First-principles data

AlNbC$_{2}$ (space group P-6, No. 174) was studied in PBEsol, where its electronic density of states near the Fermi level (within about 0.4 eV) equals 0.453 states/eV per atom.

Within CHGNet 0.3.0+D3(BJ) (machine-learned potential), ordered Cd$_{0.875}$Hg$_{0.125}$S (space group Cm, No. 8) (biaxially strained by +1% in the (010) plane) is found to have an atomic volume of 25.5 Å3/atom.